Crystal; Space group; Functional; Result
LaAg2SnGe; I4mm, no. 107; r²SCAN; "Vzz at the La nucleus 3.75 ×10²¹ V/m²; La-site field-gradient asymmetry parameter 0.00; absolute value of eQV_zz/h at the lanthanum nucleus 18.7 MHz; highest NQR transition frequency for La 4.00 MHz; Vzz at the Ag nucleus -3.33 ×10²¹ V/m²; Ag-site field-gradient asymmetry parameter 0.64"
ThRh2Si2; I4/mmm, no. 139; r²SCAN; "Vzz at the Si nucleus 1.48 ×10²¹ V/m²; Si-site field-gradient asymmetry parameter 0.00"